When the aqueous cleavage of the Ge-O bond of GeH(GeH3)2-OH (a cluster model of germanium) by F⁻ (associative pathway, 3 additional explicit waters, etchant concentration 1 mol/L) is calculated with LC-ωPBE-D3(BJ)/SMD//B3LYP-D4 (remark: this method missed its lab check; in ωB97M-V/SMD it lies below a neighboring minimum, so is no barrier from that side), the Gibbs energy of the second transition state relative to the separated reactants (H transfer, 25 °C) is 76.0 kJ/mol.

We ran ωB97M-V/C-PCM//B3LYP-D4 on the aqueous cleavage of the Si-N bond of Si(OSi(OH)3)(OH)2-NHSiH3 (a cluster model of nitride with silica on it) by water (microsolvated by 3 additional waters, in pure water, associative channel) (remark: this method missed its lab check; in ωB97M-V/SMD it lies below a neighboring minimum, so is no barrier from that side) and found that its Gibbs energy of the second transition state relative to the separated reactants (2 H transfers, 25 °C) is 68.7 kJ/mol.

We ran PBE0-D3(BJ)/SMD//B3LYP-D4 on Si–F bond breaking by H3PO4-assisted water attack on the Si(OSiH3)3–F cluster model of fluorinated SiO2 in aqueous media (associative pathway, 3 additional explicit waters, etchant concentration 1 mol/L) (remark: this method missed its lab check; in ωB97M-V/SMD it lies below a neighboring minimum, so is no barrier from that side) and found that its Gibbs energy of the second transition state relative to the separated reactants (H transfer, 25 °C) is 52.7 kJ/mol.

We ran ωB97M-V/SMD//B3LYP-D4 on the aqueous etching reaction in which HF acts with HCl to split the Si–N bond of Si(NHSiH3)2(OH)-NHSiH3 (a model cluster for Si3N4) (3 extra explicit H2O, [preassociated etchant] = 1 M, associative mechanism) (remark: this method missed its lab check; in ωB97M-V/SMD it lies below a neighboring minimum, so is no barrier from that side) and found that its Gibbs energy of the second transition state relative to the separated reactants (H transfer, 25 °C) is -17.5 kJ/mol.

We ran LC-ωPBE-D3(BJ)/SMD//B3LYP-D4 on the aqueous cleavage of the Si-C bond of Si(CH2SiH3)(OH)2-CH2SiH3 (a cluster model of SiC or SiCO) by water (helped by H2PO4⁻) (dissociative mechanism, 3 additional explicit waters, etchant concentration 1 mol/L) (remark: this method missed its lab check; no saddle was found, so a constrained structure stands in for it) and found that its Gibbs energy of the second transition state relative to the separated reactants (Si-O forms and 3 H transfers, 25 °C) is 118.4 kJ/mol.

We ran LC-ωPBE-D3(BJ)/SMD//B3LYP-D4 on Si-O bond breaking by aqueous HF etchant in a Si(OH)3-OB(OH)2 cluster model of BSG (borosilicate glass) (associative pathway, 3 additional explicit waters, etchant concentration 1 mol/L) (remark: this method missed its lab check; in ωB97M-V/SMD it lies below a neighboring minimum, so is no barrier from that side) and found that its Gibbs energy of the second transition state relative to the separated reactants (H transfer, 25 °C) is 30.2 kJ/mol and its Gibbs energy of the third transition state relative to the separated reactants (Si-O breaks, 25 °C) is 35.4 kJ/mol.

We ran ωB97M-V/SMD//B3LYP-D4 on the aqueous cleavage of the Si-O bond of SiH2(OSiH3)-OSiH3 (a cluster model of hydrogen silsesquioxane) by water (helped by H3PO4) (3 further explicit waters, etchant at 1 mol/L, associative path) (remark: this method missed its lab check; in ωB97M-V/SMD it lies below a neighboring minimum, so is no barrier from that side) and found that its Gibbs energy of the second transition state relative to the separated reactants (Si-O breaks and H transfer, 25 °C) is 73.0 kJ/mol.

We ran ωB97M-V/SMD//B3LYP-D4 on the reaction of H3O⁺(aq) with the SiGe model cluster GeH2(SiH3)-OH that hydrolyzes the Ge–O bond (associative pathway, 3 additional explicit waters, etchant concentration 1 mol/L) (remark: this method missed its lab check; no saddle was found, so a constrained structure stands in for it) and found that its Gibbs energy of the second transition state relative to the separated reactants (Ge-O breaks, 25 °C) is 30.4 kJ/mol.

When the aqueous cleavage of the Zr-N bond of Zr(OH)3-NHZr(OH)3 (a cluster model of the oxidised surface of a nitride of Zr) by HF (3 further explicit waters, etchant at 1 mol/L, a path on which the metal first binds the new group) is calculated with ωB97M-V/SMD//B3LYP-D4 (remark: this method missed its lab check; no saddle was found, so a constrained structure stands in for it; includes the metal's uptake of water; the metal may hold too few waters; forms with a further bridge, which can be much lower, were left out), the Gibbs energy of the second transition state relative to the separated reactants (Zr-N breaks, 25 °C) is -126.9 kJ/mol.

When Si–N bond rupture in the Si(NHSiH3)(OSiH3)(OH)-NHSiH3 cluster model of silicon oxynitride on acid hydrolysis by H3O⁺ in aqueous medium (associative pathway, 3 additional explicit waters, etchant concentration 1 mol/L) is calculated with PBE0-D3(BJ)/SMD//B3LYP-D4 (remark: this method missed its lab check; in ωB97M-V/SMD it lies below a neighboring minimum, so is no barrier from that side), the Gibbs energy of the second transition state relative to the separated reactants (H transfer, 25 °C) is 36.9 kJ/mol and the Gibbs energy of the third transition state relative to the separated reactants (H transfer, 25 °C) is 44.0 kJ/mol.

We ran r²SCAN-D4/SMD//B3LYP-D4 on Si–O bond cleavage in SiH2(OH)–OSiH3 (hydrogen silsesquioxane cluster model) by F⁻ in aqueous solution (associative pathway, 3 additional explicit waters, etchant concentration 1 mol/L) (remark: this method missed its lab check; no saddle was found, so a constrained structure stands in for it) and found that its Gibbs energy of the second transition state relative to the separated reactants (Si-O breaks, 25 °C) is 49.6 kJ/mol.

When the aqueous oxidation of the Si-C bond of Si(OSiH3)3-CH3 (a cluster model of a low-k organosilicate) by HO2⁻ (3 further explicit waters, etchant at 1 mol/L, multistep oxidation) is calculated with ωB97M-V/C-PCM//B3LYP-D4 (remark: this method missed its lab check; probably too high, as this functional overestimates saddles with a long O-O bond), the Gibbs energy of the second transition state relative to the separated reactants (C-O forms, Si-C breaks and O-O breaks, 25 °C) is 116.4 kJ/mol.

We ran r²SCAN-D4/SMD//B3LYP-D4 on the aqueous cleavage of the Si-N bond of Si(NH2)2F-NHSiH3 (a cluster model of silicon nitride) by water (1 further explicit water, in pure water, associative path) (remark: this method missed its lab check; in ωB97M-V/SMD it lies below a neighboring minimum, so is no barrier from that side) and found that its Gibbs energy of the second transition state relative to the separated reactants (H transfer, 25 °C) is 21.7 kJ/mol and its Gibbs energy of the third transition state relative to the separated reactants (H transfer, 25 °C) is 24.2 kJ/mol.

When the aqueous cleavage of the Si-O bond of Si(OH)2F-OSi(OH)3 (a cluster model of SiO2) by HF with HCl (3 further explicit waters, etchant at 1 mol/L, its parts already together, associative path) is calculated with ωB97M-V/C-PCM//B3LYP-D4 (remark: this method missed its lab check; in ωB97M-V/SMD it lies below a neighboring minimum, so is no barrier from that side), the Gibbs energy of the second transition state relative to the separated reactants (H transfer, 25 °C) is 22.0 kJ/mol.

When the breaking of the Si-Sn bond in a cluster model of SiGeSn, Si(OH)3-SnH3, on reaction with HF2⁻ in the aqueous phase (associative pathway, 3 additional explicit waters, etchant concentration 1 mol/L) is calculated with ωB97M-V/C-PCM//B3LYP-D4 (remark: this method missed its lab check; in ωB97M-V/SMD it lies below a neighboring minimum, so is no barrier from that side), the Gibbs energy of the second transition state relative to the separated reactants (Si-Sn breaks, 25 °C) is 18.9 kJ/mol.

When the breaking of the Si-Ge bond in a cluster model of SiGe, SiH2(OH)-Ge(SiH3)3, on reaction with HF2⁻ in the aqueous phase (associative pathway, 3 additional explicit waters, etchant concentration 1 mol/L) is calculated with ωB97M-V/SMD//B3LYP-D4 (remark: this method missed its lab check; in ωB97M-V/SMD it lies below a neighboring minimum, so is no barrier from that side; the vibrations don't confirm a saddle), the Gibbs energy of the second transition state relative to the separated reactants (Si-Ge breaks, 25 °C) is 21.8 kJ/mol.